DFT results

Calculations on C2H4 on a tetragonal MoSi2(110) surface terminated by both Mo and Si atoms with rev-vdW-DF2 (remark: this method missed its lab check on binding energies) yield an adsorption Gibbs free energy ΔG_ads(T, p) at T = 200 °C and p = 10 Pa, harmonic approximation of 0.01 eV, an adsorption Gibbs free energy ΔG_ads(T, p) at T = 300 °C and p = 10 Pa, harmonic approximation of 0.28 eV and an adsorption Gibbs free energy ΔG_ads(T, p) at T = 400 °C and p = 10 Pa, harmonic approximation of 0.54 eV.

With DFT-LDA, we obtain for AlN (wurtzite), B content 16.7% of all cation sites, B in alternate (0001) layers only (supercell of Al40B8N48, σ_ij = 0 for all components) a piezoelectrically stiffened longitudinal sound velocity along the c axis of 11.40 km/s.

With r2SCAN+rVV10, we obtain for a vacuum-separated HfO2 (010) slab containing 6 cation layers and constructed from the monoclinic structure (space group P21/c) (double-sided HF adsorption, 2 per side per 26 Å² cell) (remark: not checked against measurements) an average bond length d_avg of F at the surface (cation coordination number 1) of 1.98 Å, a mean Bader charge on surface fluorine atoms coordinated to 1 cation of -0.74 e, a ⟨M–F⟩ bond length of 2-coordinated surface F atoms of 2.11 Å, an average q_Bader of surface F bound to 2 cations of -0.75 e, a ⟨M–O⟩ bond length of 3-coordinated surface O atoms of 2.09 Å and an average q_Bader of surface O bound to 3 cations of -1.30 e.

With binary-encounter-Bethe (BEB) theory on Hartree-Fock orbitals with an ωB97M-V threshold, we obtain for gaseous ZnClI (name: chloroiodozinc) (remark: not checked against measurements) a peak electron-impact total ionization cross section (TICS) of 10.8 Å² and a position of the maximum in the electron ionisation cross-section of 63 eV.